DFT results

## rock-salt magnesium monoxide, F–H defect pair (F_{O}–Hᵢ), charge +1, spin 1/2, about C3v symmetry, nucleus: Mg with 6 O at 2.08 to 2.12 Å, 3.59 Å from the atom with the most spin, mean of 6 alike
PBEsol on HSE06 geometries results
remark: this charge is never the stable one; the isotropic part lacks core polarization
²⁵Mg isotropic hyperfine coupling constant: -1.24 MHz
anisotropic ²⁵Mg hyperfine coupling constant b (A∥ = a + 2b): -0.20 MHz